DFT results

When the reaction IMe → C5H8N2* (in which its C bonds to the surface's N; IMe = 1,3-dimethylimidazol-2-ylidene) on bare TiN(100) (1.16 nm² cell) is calculated with RPBE//r2SCAN+rVV10 (remark: r2SCAN+rVV10 missed its lab check on barriers), the activation energy Ea referenced to the adsorbed state is 1.31 eV and the saddle-point energy relative to the isolated reactants is 1.09 eV. We ran optB88-vdW//r2SCAN+rVV10 on the reaction N-H* + WOCl4 → N-WCl4(OH)* on amorphous Si3N4 film surface with NH2 and NH site densities of 4.3 and 4.3 nm⁻², respectively (1.16 nm² surface unit cell) (remark: r2SCAN+rVV10 missed its lab check on barriers; includes a surface proton's move; its edge-sharing tetrahedra may be unusually reactive; one patch of a glass that a learned potential made; other bonds change too; the slab has a lower form) and found that its activation energy Ea referenced to the adsorbed state is 1.36 eV. We ran RPBE//r2SCAN+rVV10 on the reaction Ge-H* + BCl3 → Ge-BCl2* + HCl (ligand exchange on a hydrogen-ended surface) on H-saturated Ge(100)-(2×1) dimer surface, one H per dimer atom (surface cell area 1.28 nm²) (remark: not checked against measurements) and found that its Ea (relative to the adsorbed state) is 1.28 eV, its energy of the transition state above the separated reactants is 1.77 eV, its ΔE‡_rev (adsorbed products) is 0.88 eV and its energetic span of the reaction path, desorption included (largest rise from any state to a later one) is 1.77 eV. When the etch step *IrF + *F → IrF2(g) (the Ir is an adatom, and takes F from the terrace) on Ir(111) with its terrace covered by 1.0 F per nm² (surface unit cell of 1.02 nm²) is calculated with rev-vdW-DF2//r2SCAN+rVV10 (remark: not checked against measurements; a structure isn't fully relaxed), the activation energy barrier is 0.49 eV and the barrier for the reverse step, starting from the adsorbed products is 0.17 eV. When the reaction SiHCl3(g) → SiHCl2* + Cl* (dissociative adsorption) at the two atoms of one dimer (bare Si and bare Si) on H-precovered Si(001)-(2×1), reaction site excepted, with one P atom as the nearest non-bonded top-layer neighbour of like type (H-free P, 2.36 nm² cell) is calculated with r2SCAN+rVV10 (remark: this method missed its lab check on barriers), the Ea (relative to the adsorbed state) is 0.18 eV, the energy of the transition state above the separated reactants is -0.20 eV, the reverse barrier is 2.22 eV and the energetic span of the reaction path (largest rise from any state to a later one) is 0.18 eV. We ran RPBE//r2SCAN+rVV10 on the reaction SiMe3(NEt2) → SiMe3* + NEt2* (SiMe3(NEt2) = (diethylamino)trimethylsilane) on pristine Cu(111) (0.88 nm² surface unit cell) (remark: r2SCAN+rVV10 missed its lab check on barriers; crowded by its periodic images) and found that its activation energy Ea referenced to the adsorbed state is 2.67 eV and its saddle-point energy relative to the isolated reactants is 3.43 eV. We ran HSE06-D3(BJ)//r2SCAN+rVV10 on the reaction C5H13O3Si* + H2 → C5H14O3Si + H* at a full inhibitor layer of trimethoxy(propyl)silane (bound by Si(nPr)(OMe)3 + H* → SiC5H13O2* + CH4O; 2.0 per nm²) on amorphous TiO2 surface bearing 4.1 OH groups per nm² (1.46 nm² surface unit cell) (remark: r2SCAN+rVV10 missed its lab check on layers' densities and losses; one patch of a glass that a learned potential made) and found that its activation energy Ea referenced to the adsorbed state is 1.81 eV, its saddle-point energy relative to the isolated reactants is 1.70 eV, its reaction energy from the separated reactants to the adsorbed products is 1.47 eV, its ΔE_rxn (separated reactants → separated products) is 2.62 eV and its desorption energy of the gaseous by-product is 1.15 eV. We ran RPBE//r2SCAN+rVV10 on the reaction PH3(g) → PH2* + H* (dissociative adsorption) at the two atoms of one dimer (bare Si and bare Si) on clean Si(001)-(2×1) with one subsurface Ge atom just below the reaction site (surface cell area 2.36 nm²) (remark: r2SCAN+rVV10 missed its lab check on barriers) and found that its Ea (relative to the adsorbed state) is 0.67 eV, its energy of the transition state above the separated reactants is -0.05 eV and its reverse barrier is 1.70 eV. We ran HSE06-D3(BJ)//r2SCAN+rVV10 on the etch step (*Si)2CF2 + HF(g) → (*Si)CHF2 + *SiF (HF breaking the C-Si back bond; once the site has reacted with 1 F2; C in place of the reacting Si atom) on Si(100)-(2×1), with one F on each dimer atom (1.18 nm² cell) (remark: r2SCAN+rVV10 missed its lab check on barriers) and found that its forward barrier from the adsorbed state is 2.19 eV, its ΔETS vs. isolated reactants is 1.97 eV, its reverse barrier is 3.08 eV and its overall Ea (max. rise from any state to a later state) is 2.19 eV. We ran r2SCAN+rVV10 on the reaction H* + H* → H2(g) (recombinative desorption) at neighbouring atoms of two dimers in one row (Ge-H and Ge-H) on otherwise clean Ge(001)-2×1 having one P atom as dimer partner of the first atom (surface cell area 2.56 nm²) (remark: this method missed its lab check on barriers) and found that its barrier height is 1.63 eV and its ΔE‡_rev (adsorbed products) is 0.25 eV. When the reaction O-Mo(NtBu)2(NMe2)* + H2O → O-Mo(NtBu)(NHtBu)(NMe2)(OH)* (addition across a double bond; following O-H* + Mo(NtBu)2(NMe2)2 → O-Mo(NtBu)2(NMe2)* + HNMe2; the grafted Mo is bonded to one O of the surface) on hydroxylated (101) surface of α-cristobalite SiO2, 4.9 OH nm⁻², all single silanols (surface cell area 1.63 nm²) is calculated with r2SCAN+rVV10 (remark: not checked against measurements), the Ea (relative to the adsorbed state) is 0.91 eV, the energy of the transition state above the separated reactants is 0.68 eV, the reverse barrier is 0.77 eV and the energetic span of the reaction path (largest rise from any state to a later one) is 0.91 eV. We ran RPBE//r2SCAN+rVV10 on the reaction Cl* + H* → HCl(g) (recombinative desorption) at neighbouring atoms of two dimers in one row (Si-Cl and Si-H) on otherwise H-covered Si(001)-2×1, with one C atom in the nearest like top site that isn't bonded to the site (2.36 nm² cell) (remark: r2SCAN+rVV10 missed its lab check on barriers; a lower path may exist) and found that its barrier height is 2.72 eV, its ΔE‡_rev (adsorbed products) is -0.12 eV and its energetic span of the reaction path, desorption included (largest rise from any state to a later one) is 2.84 eV. When the reaction F* + SiF3* → SiF4 (ligand's removal by a reducing agent's fragment; following SiF4 → SiF3* + F*; the grafted Si is bonded to three Ru of the surface) on pristine Ru(0001) surface (surface cell area 1.01 nm²) is calculated with RPBE//r2SCAN+rVV10 (remark: not checked against measurements), the barrier height is 0.32 eV and the ΔE‡_rev (adsorbed products) is 0.05 eV. When the reaction IMe → C5H7N2* + H* (by C-H scission; IMe = 1,3-dimethylimidazol-2-ylidene) on pristine W(110) (1.13 nm² surface unit cell) is calculated with rev-vdW-DF2//r2SCAN+rVV10 (remark: r2SCAN+rVV10 missed its lab check on barriers), the activation energy Ea referenced to the adsorbed state is 1.02 eV and the saddle-point energy relative to the isolated reactants is -2.61 eV. We ran rev-vdW-DF2//r2SCAN+rVV10 on the reaction OH* + FC6H4NH2 → C6H5FN* + H2O on amorphous Al2O3 surface bearing 7.2 OH groups per nm² (1.11 nm² surface unit cell) (remark: r2SCAN+rVV10 missed its lab check on barriers; one patch of a glass that a learned potential made; the slab has a lower form) and found that its activation energy Ea referenced to the adsorbed state is 1.51 eV and its saddle-point energy relative to the isolated reactants is 0.21 eV. We ran optB88-vdW//r2SCAN+rVV10 on the reaction Mo(NMe2)4 → Mo(NMe2)3* + NMe2* (with further changes of bonds; Mo(NMe2)4 = tetrakis(dimethylamido)molybdenum) on model of the native oxide film on cobalt, wurtzite CoO(0001) with bridging OH at a surface density of 5.7 nm⁻² (1.40 nm² surface unit cell) (remark: r2SCAN+rVV10 missed its lab check on barriers; an electron probably moves on adsorption; includes a rearrangement of the surface; this method nearly closes the oxide's gap) and found that its activation energy Ea referenced to the adsorbed state is 0.55 eV. We ran rev-vdW-DF2//r2SCAN+rVV10 on the ligand transfer F* + TiCl4 → Cl* + TiFCl3, which hands Cl to a top Ga atom (originally bonded to 5 F) on GaF3(01-12) at its fivefold site (2.01 nm² cell) (remark: r2SCAN+rVV10 missed its lab check on barriers; no saddle was found; the ligand ends on another atom) and found that its activation energy Ea, referenced to the adsorbed state is 0.78 eV and its effective barrier including desorption, defined as the largest rise from any state to a later state is 0.78 eV. When the reaction Ge-O + HF → Ge-F + H-O of one molecule with one Ge-O bond in amorphous GeO2 (at one 1.76 Å bond picked for a low transition state, with the attacked Ge bonded to 4 O, and the leaving O to 2 Ge at an angle of 110° to the bond) is calculated with PBE0-D3(BJ) on r2SCAN+rVV10 geometries (remark: barely checked against measurements; a learned potential made the glass; other bonds change too; probably about 0.2 eV too low, to judge by coupled cluster on molecules; the attacked bond doesn't fully break), the activation energy relative to the molecule's lowest-energy state next to the bond is 0.69 eV. We ran rev-vdW-DF2//r2SCAN+rVV10 on the etch step *TaOF2 + *F → TaOF3(g) (the Ta is an adatom, and takes F from the terrace) on Ta(110) with its terrace covered by 0.8 F per nm² (surface unit cell of 1.23 nm²) (remark: not checked against measurements; a higher saddle may lie on the way; its electronic state is in doubt) and found that its activation energy barrier is 0.61 eV, its barrier for the reverse step, starting from the adsorbed products is 0.24 eV and its effective barrier including desorption, defined as the largest rise from any state to a later state is 3.24 eV.